Computed values

Within r²SCAN, Sr3Mg3Ga8 (space group Immm) is found to have a Sr 4d PDOS at EF (states/eV/Sr atom) of 0.29, a Ga 4s PDOS at EF (states/eV/Ga atom) of 0.041 and a Ga 4p PDOS at EF (states/eV/Ga atom) of 0.27.
BaAgGa2Ge (space group Imm2, orthorhombic) was studied in r²SCAN, where its Ba 5d PDOS at EF (states/eV/Ba atom) equals 0.30, its Ag 4d PDOS at EF (states/eV/Ag atom) equals 0.061, its Ga 4s PDOS at EF (states/eV/Ga atom) equals 0.045, its Ga 4p PDOS at EF (states/eV/Ga atom) equals 0.26, its Ge 4s PDOS at EF (states/eV/Ge atom) equals 0.026 and its Ge 4p PDOS at EF (states/eV/Ge atom) equals 0.31.
MgNi4Sn5 (space group C2/m, monoclinic) was studied in r²SCAN, where its Ni 3d PDOS at EF (states/eV/Ni atom) equals 0.40, its Sn 5s PDOS at EF (states/eV/Sn atom) equals 0.11 and its Sn 5p PDOS at EF (states/eV/Sn atom) equals 0.23.
Within r²SCAN, Lu3SnC (space group Pm-3m, cubic) is found to have a Lu 5d PDOS at EF (states/eV/Lu atom) of 0.62, a Lu 4f PDOS at EF (states/eV/Lu atom) of 0.002, a Sn 5s PDOS at EF (states/eV/Sn atom) of 0.006, a Sn 5p PDOS at EF (states/eV/Sn atom) of 0.028 and a C 2p PDOS at EF (states/eV/C atom) of 0.042.
Within r²SCAN, LaMgZn11 (space group C2/m, monoclinic) is found to have a La 5d PDOS at EF (states/eV/La atom) of 0.57, a La 4f PDOS at EF (states/eV/La atom) of 0.077 and a Zn 3d PDOS at EF (states/eV/Zn atom) of 0.004.
Within r²SCAN, YTa2N4 (space group Cmcm, orthorhombic) is found to have an Y 4d PDOS at EF (states/eV/Y atom) of 0.026, a Ta 5d PDOS at EF (states/eV/Ta atom) of 0.40 and a N 2p PDOS at EF (states/eV/N atom) of 0.062.
Rb3U3NpS8 (space group R-3m) was studied in r2SCAN+rVV10, where its U 6d PDOS at EF (states/eV/U atom) equals 0.15, its U 5f PDOS at EF (states/eV/U atom) equals 0.78, its Np 6d PDOS at EF (states/eV/Np atom) equals 0.12, its Np 5f PDOS at EF (states/eV/Np atom) equals 0.099 and its S 3p PDOS at EF (states/eV/S atom) equals 0.049.
Sc2CoP (space group Amm2, orthorhombic) was studied in r²SCAN, where its Sc 3d PDOS at EF (states/eV/Sc atom) equals 0.41, its Co 3d PDOS at EF (states/eV/Co atom) equals 0.55 and its P 3p PDOS at EF (states/eV/P atom) equals 0.077.